Compound  Symmetry  Case  Theory  Remark  Result
a-InGaZnO (In:Ga:Zn = 2:1:3)  -  O atom (bonded to 1 In, 1 Ga and 1 Zn; 2.57 Å from the defect) at interstitial H (charge -1; as H on metal; nearest metals Ga at 1.7 Å, Zn at 2.0 Å, Zn at 2.4 Å, Zn at 2.8 Å and Zn at 3.2 Å)  DFT-r2SCAN  such values missed their lab check; a learned potential made the glass; usually not the lowest form at this charge  ¹⁷O quadrupolar coupling constant C_Q 3.81 MHz; quadrupolar asymmetry parameter ηQ 0.78
rutile SnO2  P42/mnm  C on O's site, in its lowest form at each charge  DFT-HSE06  the supercell may bias an open shell's anisotropy; not checked against measurements  ε(+2/-1) − E_VBM at ΔV/V = -1.5% (hydrostatic) 2.528 eV; ε(+2/-1) − E_VBM at ΔV/V = +1.5% (hydrostatic) 2.502 eV; (+2/-1) charge transition level above the VBM at -2% biaxial strain in the (001) plane 2.628 eV; (+2/-1) charge transition level above the VBM at +2% biaxial strain in the (001) plane 2.442 eV; (+2/-1) charge transition level above the VBM at -1% strain under uniaxial stress along [100], most favorable defect orientation 2.535 eV; (+2/-1) charge transition level above the VBM at +1% strain under uniaxial stress along [100], most favorable defect orientation 2.516 eV
gas-phase reaction BMe2(StBu) → BMe2 + StBu  -  -  a collision-limit estimate on CCSD(T)//PBE0-D3(BJ)  not checked against measurements  log10 k∞ (s⁻¹), upper bound, 200 °C -28.5; log10 k∞ (s⁻¹), upper bound, 300 °C -20.1; log10 k∞ (s⁻¹), upper bound, 400 °C -14.2
gas-phase dissociative electron attachment e⁻ + AlCpCl2 → AlCl2⁻ + Cp  -  -  CCSD(T)//ωB97X-D3(BJ)  not checked against measurements  thermochemical threshold at 0 K 1.08 eV
D023-Ga3Zr  -  cell and coordinates from the r²SCAN meta-GGA  DFT-PBEsol  -  ρλ along the a axis at constant λ 14.8 ×10⁻¹⁶ Ω m²; (ρ₀λ)_c, constant mean free path 31.6 ×10⁻¹⁶ Ω m²; resistivity times electron mean free path (same λ for all states, from the directional mean of the conductivity) 18.0 ×10⁻¹⁶ Ω m²
the reaction SiCl3CH3* → CH3* + SiCl3* on Si-terminated tetragonal MoSi2(112)  -  -  harmonic transition-state theory on RPBE//rev-vdW-DF2  a lower path, on which other bonds change too, may exist; the reactant is unbound in this method, so this means little  base-10 logarithm of the forward reaction rate constant in s⁻¹ at 200 °C -8.5; base-10 logarithm of the forward reaction rate constant in s⁻¹ at 300 °C -5.0; base-10 logarithm of the forward reaction rate constant in s⁻¹ at 400 °C -2.4
molybdenite (moly disulfide)  P63/mmc  N(S)-Ta(Mo) complex, 2H polytype, at the measured lattice, charge 0, Cs symmetry, local vibrational mode: the 3rd highest of 4  DFT-r2SCAN  -  change in harmonic vibrational frequency on ¹⁵N labelling of the ¹⁴N atom of the defect -16.8 1/cm
V_O in amorphous In-Ga-O (In:Ga = 1:1 at. ratio)  -  simulation cell of 180 atoms, sample ID 8  DD-PBE0 + transition-state theory with r²SCAN prefactors  a learned potential made the glass; not checked against measurements  log₁₀ Dq (cm² s⁻¹), q = +2, at 100 °C -24.2; log₁₀ Dq (cm² s⁻¹), q = +2, at 200 °C -19.2; log₁₀ Dq (cm² s⁻¹), q = +2, at 300 °C -16.0; log₁₀ Dq (cm² s⁻¹), q = +2, at 400 °C -13.8